{"compound": "Ca3AuIn2", "space_group": "P4/mmm, No. 123", "method": "r²SCAN", "remark": "metallic, and in good metals electrons carry most of the heat", "bulk modulus divided by modulus of rigidity": 1.98, "longitudinal elastic wave velocity (v_l) [km s⁻¹]": 3.56, "shear sound velocity [km s⁻¹]": 1.96, "average elastic wave velocity v_m [km s⁻¹]": 2.18, "Debye temperature [K]": 217, "minimum lattice thermal conductivity κ_min [W/m·K]": 0.47}